[PET-OMat-S (machine-learned potential)] Mo2RhNi (Pmmm): lowest optical phonon at the zone centre (negative if imaginary) = 110.4 cm⁻¹
[PBEsol] IrPt4Pd3 (I4/mmm): lowest optical phonon at the zone centre (negative if imaginary) = 83.34 cm⁻¹
[PET-OMat-S (machine-learned potential)] TiZnGa (P-6m2): lowest optical phonon at the zone centre (negative if imaginary) = 77.31 cm⁻¹
[PET-OMat-S (machine-learned potential)] LaYBi2 (R-3m): lowest optical phonon at the zone centre (negative if imaginary) = 80.70 cm⁻¹